triclinic KTeOF$_5$ in P1, No. 1 by r2SCAN+rVV10 → enthalpy of formation -2.29 eV/atom